Calculated properties

As measured, BaTiO3 (Pm-3m) has a refractive index of 2.4 (cubic, single crystal, approximate, above Curie point, interferometry). As measured, BaTiO3 (P4mm) has an electronic permittivity of 5.8 (from n squared) and a size of the birefringence of 0.064 (single crystal, at 600 nm). We ran LDA on cubic barium titanate [Pm-3m] and found that its relative permittivity ε_r (electronic contribution, averaged over directions) is 6.803, its orientationally averaged refractive index in the long-wavelength limit is 2.608 and its optical anisotropy Δn (n_e − n_o) is 0.000.

We ran HSE06@PBE on monoclinic YGa₂N₃ [Cm] (pressure: 5 GPa) and found that its theoretical direct band gap is 2.629 eV.

When Ti2Al3C4 [P63/mmc] is calculated with PBEsol, the bulk modulus B_0 is 203 GPa.

We ran rev-vdW-DF2 on rhombohedral CuAuReCl₆ [R3] and found that its maximum spin magnetic moment on a single atom is 2.163 Bohr magnetons.